a-In2O3, O atom (bonded to 4 In; 2.87 Å from the defect) at interstitial H (charge -1; as H on metal; nearest metals In at 1.8 Å, In at 2.0 Å, In at 3.1 Å, In at 3.4 Å and In at 3.4 Å) by HSE06 on r²SCAN geometries (remark: such values missed their lab check; a learned potential made the glass; usually not the lowest form at this charge; includes a lasting rearrangement of the glass) -> quadrupole coupling C_Q of ¹⁷O 3.05 MHz